compound  space group  case  method  remark  result
Ga2AlPAs2  I-4m2  -3.6% biaxial strain in the (100) plane  r2SCAN+D3(BJ)  -  volume 20.8 Å³ per atom
CsCl-type MgPd  Pm-3m  +2% uniaxial strain along [001]  LAK  -  electronic DOS in a window of about ±0.2 eV centered on the Fermi energy 0.410 states/eV per atom; ⟨vF⟩ 6.471 10⁵ m/s; uniaxial stress (tension positive) -0.962 GPa
Mg2CdZnTe4  P3m1  P3m1 order with 10% unlike pairs  LDA  doubtful: the cell isn't fully relaxed  enthalpy of formation -0.59 eV per atom
BiSbTe3  -  freestanding sheet  PBE+D3(BJ)  -  CBM depth below vacuum 4.27 eV